First-principles data

r2SCAN predicts that a Ga atom (bonded to 5 O; to 4 O without the defect; 2.40 Å from the defect) at interstitial H (charge +1; as a hydroxyl; nearest metals Ga at 2.4 Å, Ga at 2.7 Å, Zn at 2.7 Å, Ga at 2.8 Å and Ga at 3.2 Å) in non-crystalline InGaZnO4 (remark: not checked against measurements; a learned potential made the glass; includes a lasting rearrangement of the glass; without the cell's charged background, about 0.2 eV higher per unit of positive charge; with the core hole its sign may differ) has an initial-state contribution to the Ga 1s binding energy shift from the average over Ga atoms in the defect-free film of 0.07 eV and a Ga 1s binding energy shift in the initial-state approximation, relative to the same atom without the defect of -0.01 eV.
r2SCAN predicts that a Ga atom (bonded to 5 O; 2.49 Å from the defect) at interstitial H (charge +1; as a hydroxyl; nearest metals Ga at 2.3 Å, Ga at 2.4 Å, Ga at 2.5 Å, Ga at 2.7 Å and Ga at 3.1 Å) in non-crystalline Ga2O3 (remark: not checked against measurements; a learned potential made the glass; without the cell's charged background, about 0.2 eV higher per unit of positive charge; with the core hole its sign may differ) has an initial-state contribution to the Ga 1s binding energy shift from the average over Ga atoms in the defect-free film of 0.04 eV and a Ga 1s binding energy shift in the initial-state approximation, relative to the same atom without the defect of 0.16 eV.
r2SCAN predicts that a Ga atom (bonded to 4 O; 3.24 Å from the defect) at interstitial H (charge -1; as H on metal; nearest metals In at 1.9 Å, In at 2.0 Å, In at 2.2 Å, Zn at 2.9 Å and Ga at 3.2 Å) in a-InGaZnO (In:Ga:Zn = 2:2:1) (remark: not checked against measurements; a learned potential made the glass; usually not the lowest form at this charge; without the cell's charged background, about 0.2 eV higher per unit of positive charge; with the core hole its sign may differ) has an initial-state contribution to the Ga 1s binding energy shift from the average over Ga atoms in the defect-free film of -0.26 eV and a Ga 1s binding energy shift in the initial-state approximation, relative to the same atom without the defect of -0.03 eV.
r2SCAN predicts that a Ga atom (bonded to 5 O; 3.58 Å from the defect) at interstitial H (charge -1; as H on metal; nearest metals Ga at 1.6 Å, Ga at 1.9 Å, Ga at 2.6 Å, Zn at 2.7 Å and Zn at 3.2 Å) in amorphous Ga-Zn oxide (Ga:Zn = 2:1) (remark: not checked against measurements; a learned potential made the glass; usually not the lowest form at this charge; without the cell's charged background, about 0.2 eV higher per unit of positive charge; with the core hole its sign may differ) has an initial-state contribution to the Ga 1s binding energy shift from the average over Ga atoms in the defect-free film of 0.26 eV and a Ga 1s binding energy shift in the initial-state approximation, relative to the same atom without the defect of -0.04 eV.
r2SCAN predicts that a Ga atom (bonded to 5 O; to 4 O without the defect; 2.49 Å from the defect) at interstitial H (charge -1; as a hydroxyl; nearest metals Ga at 2.5 Å, Ga at 2.5 Å, Ga at 2.5 Å, In at 2.5 Å and Ga at 3.1 Å) in amorphous oxide of In and Ga in the atomic ratio 1:1 (remark: not checked against measurements; a learned potential made the glass; metals trap two of the electrons, and in HSE06 such forms are almost never as stable as charge +1; includes a lasting rearrangement of the glass; without the cell's charged background, about 0.2 eV higher per unit of positive charge; with the core hole its sign may differ) has an initial-state contribution to the Ga 1s binding energy shift from the average over Ga atoms in the defect-free film of -0.03 eV and a Ga 1s binding energy shift in the initial-state approximation, relative to the same atom without the defect of -0.10 eV.
r2SCAN predicts that a Ga atom (bonded to 4 O; 3.34 Å from the defect) at interstitial H (charge -1; as a hydroxyl; nearest metals Ga at 2.5 Å, Ga at 2.7 Å, In at 2.8 Å, In at 3.0 Å and Ga at 3.2 Å) in a-InGaZnO (In:Ga:Zn = 2:3:1) (remark: not checked against measurements; a learned potential made the glass; it may ionize in a larger cell; metals trap two of the electrons, and in HSE06 such forms are almost never as stable as charge +1; without the cell's charged background, about 0.2 eV higher per unit of positive charge; with the core hole its sign may differ) has an initial-state contribution to the Ga 1s binding energy shift from the average over Ga atoms in the defect-free film of 0.08 eV and a Ga 1s binding energy shift in the initial-state approximation, relative to the same atom without the defect of 0.00 eV.
r2SCAN gives a Ga atom (bonded to 4 O; 2.19 Å from the defect) at interstitial H (charge -1; as a hydroxyl; nearest metals Ga at 2.2 Å, Zn at 2.2 Å, Ga at 2.5 Å, Zn at 2.6 Å and In at 3.1 Å) in amorphous In-Ga-Zn oxide (In:Ga:Zn = 4:2:3) (remark: not checked against measurements; a learned potential made the glass; metals trap two of the electrons, and in HSE06 such forms are almost never as stable as charge +1; includes a lasting rearrangement of the glass; without the cell's charged background, about 0.2 eV higher per unit of positive charge; with the core hole its sign may differ) an initial-state contribution to the Ga 1s binding energy shift from the average over Ga atoms in the defect-free film of -0.15 eV and a Ga 1s binding energy shift in the initial-state approximation, relative to the same atom without the defect of -0.49 eV.
r2SCAN predicts that a Ga atom (bonded to 5 O; 2.39 Å from the defect) at an O vacancy holding one H (charge -1; as H on metal; the missing O was bonded to 3 Ga; nearest metals Ga at 1.8 Å, Ga at 2.2 Å, Ga at 2.4 Å, Ga at 2.8 Å and Zn at 3.2 Å) in a-InGaZnO (In:Ga:Zn = 1:4:1) (remark: not checked against measurements; a learned potential made the glass; it may ionize in a larger cell; metals trap two of the electrons, and in HSE06 such forms are almost never as stable as charge +1; without the cell's charged background, about 0.2 eV higher per unit of positive charge; with the core hole its sign may differ) has an initial-state contribution to the Ga 1s binding energy shift from the average over Ga atoms in the defect-free film of 0.14 eV and a Ga 1s binding energy shift in the initial-state approximation, relative to the same atom without the defect of 0.10 eV.
r2SCAN predicts that a Ga atom (with a share of the trapped electrons; neighbours O at 1.83, 1.91 and 1.93 Å; nearest metal In at 2.75 Å; 2.83 Å from the defect) at interstitial H (charge -1; as a hydroxyl; nearest metals In at 2.6 Å, Ga at 2.8 Å, Ga at 2.8 Å, In at 2.9 Å and Ga at 3.0 Å) in amorphous In-Ga oxide (In:Ga = 3:1) (remark: not checked against measurements; a learned potential made the glass; it may ionize in a larger cell; metals trap two of the electrons, and in HSE06 such forms are almost never as stable as charge +1; without the cell's charged background, about 0.2 eV higher per unit of positive charge; with the core hole its sign may differ) has an initial-state contribution to the Ga 1s binding energy shift from the average over Ga atoms in the defect-free film of 0.20 eV and a Ga 1s binding energy shift in the initial-state approximation, relative to the same atom without the defect of -0.14 eV.
r2SCAN gives a Ga atom (bonded to 4 O; 3.79 Å from the defect) at interstitial H (charge +1; as a hydroxyl; nearest metals In at 2.6 Å, In at 2.6 Å, In at 2.7 Å, In at 2.8 Å and Zn at 3.5 Å) in a-InGaZnO (In:Ga:Zn = 5:1:6) (remark: not checked against measurements; a learned potential made the glass; includes a lasting rearrangement of the glass; without the cell's charged background, about 0.2 eV higher per unit of positive charge; with the core hole its sign may differ) an initial-state contribution to the Ga 1s binding energy shift from the average over Ga atoms in the defect-free film of -0.01 eV and a Ga 1s binding energy shift in the initial-state approximation, relative to the same atom without the defect of -0.01 eV.
r2SCAN gives a Ga atom (bonded to 4 O; 2.26 Å from the defect) at an O vacancy (charge +2; the missing O was bonded to 1 In, 1 Ga and 1 Zn; nearest metals Ga at 2.3 Å, Zn at 2.4 Å, In at 2.5 Å, Ga at 2.7 Å and Zn at 3.2 Å) in a-InGaZnO (In:Ga:Zn = 1:3:6) (remark: not checked against measurements; a learned potential made the glass; without the cell's charged background, about 0.2 eV higher per unit of positive charge; with the core hole its sign may differ) an initial-state contribution to the Ga 1s binding energy shift from the average over Ga atoms in the defect-free film of 0.01 eV and a Ga 1s binding energy shift in the initial-state approximation, relative to the same atom without the defect of -0.28 eV.
r2SCAN predicts that a Ga atom (bonded to 4 O; 3.04 Å from the defect) at an O vacancy holding two H (charge +2; as one H on metal and a hydroxyl; the missing O was bonded to 2 In and 1 Ga; nearest metals Ga at 1.8 Å, In at 2.2 Å, In at 2.4 Å, Ga at 3.4 Å and Zn at 3.5 Å) in a-InGaZnO (In:Ga:Zn = 3:1:2) (remark: not checked against measurements; a learned potential made the glass; without the cell's charged background, about 0.2 eV higher per unit of positive charge; with the core hole its sign may differ) has an initial-state contribution to the Ga 1s binding energy shift from the average over Ga atoms in the defect-free film of 0.05 eV and a Ga 1s binding energy shift in the initial-state approximation, relative to the same atom without the defect of 0.12 eV.
r2SCAN gives a Ga atom (bonded to 5 O; to 4 O without the defect; 2.38 Å from the defect) at interstitial H (charge -1; as a hydroxyl; nearest metals Ga at 2.4 Å, In at 2.7 Å, In at 2.9 Å, Zn at 2.9 Å and In at 3.1 Å) in a-InGaZnO (In:Ga:Zn = 2:1:1) (remark: not checked against measurements; a learned potential made the glass; the structure isn't a minimum in HSE06; it may ionize in a larger cell; metals trap two of the electrons, and in HSE06 such forms are almost never as stable as charge +1; includes a lasting rearrangement of the glass; without the cell's charged background, about 0.2 eV higher per unit of positive charge; with the core hole its sign may differ) an initial-state contribution to the Ga 1s binding energy shift from the average over Ga atoms in the defect-free film of -0.09 eV and a Ga 1s binding energy shift in the initial-state approximation, relative to the same atom without the defect of 0.07 eV.
r2SCAN gives a Ga atom (bonded to 4 O; 2.96 Å from the defect) at an O vacancy (charge +2; the missing O was bonded to 2 Ga and 2 Zn; nearest metals Ga at 2.1 Å, Zn at 2.4 Å, Zn at 2.8 Å, Ga at 3.0 Å and Zn at 3.4 Å) in amorphous oxide of Ga and Zn in the atomic ratio 1:2 (remark: not checked against measurements; a learned potential made the glass; includes a lasting rearrangement of the glass; without the cell's charged background, about 0.2 eV higher per unit of positive charge; with the core hole its sign may differ) an initial-state contribution to the Ga 1s binding energy shift from the average over Ga atoms in the defect-free film of 0.66 eV and a Ga 1s binding energy shift in the initial-state approximation, relative to the same atom without the defect of 0.43 eV.
r2SCAN gives a Ga atom (bonded to 4 O; 2.25 Å from the defect) at interstitial H (charge -1; as H on metal; nearest metals Ga at 1.7 Å, Ga at 1.8 Å, Ga at 2.3 Å, Ga at 2.8 Å and In at 3.3 Å) in amorphous oxide of In and Ga in the atomic ratio 1:5 (remark: not checked against measurements; a learned potential made the glass; usually not the lowest form at this charge; without the cell's charged background, about 0.2 eV higher per unit of positive charge; with the core hole its sign may differ) an initial-state contribution to the Ga 1s binding energy shift from the average over Ga atoms in the defect-free film of -0.19 eV and a Ga 1s binding energy shift in the initial-state approximation, relative to the same atom without the defect of 0.01 eV.
r2SCAN predicts that a Ga atom (neighbours O at 1.83, 1.85 and 1.91 Å; H at 1.56 Å; nearest metal Zn at 2.85 Å; 1.56 Å from the defect) at interstitial H (charge -1; as H on metal; nearest metals Ga at 1.6 Å, Zn at 2.4 Å, Ga at 3.0 Å, Ga at 3.2 Å and Zn at 3.3 Å) in amorphous oxide of Ga and Zn in the atomic ratio 1:1 (remark: not checked against measurements; a learned potential made the glass; usually not the lowest form at this charge; without the cell's charged background, about 0.2 eV higher per unit of positive charge; with the core hole its sign may differ) has an initial-state contribution to the Ga 1s binding energy shift from the average over Ga atoms in the defect-free film of -0.27 eV and a Ga 1s binding energy shift in the initial-state approximation, relative to the same atom without the defect of -0.28 eV.